Al3Ga3InP4Sb3 in Cm, -1.5% biaxial strain in the (001) plane / DFT (r2SCAN) (remark: without LO-TO splitting) / highest-frequency Γ mode without LO–TO splitting: 438 cm^-1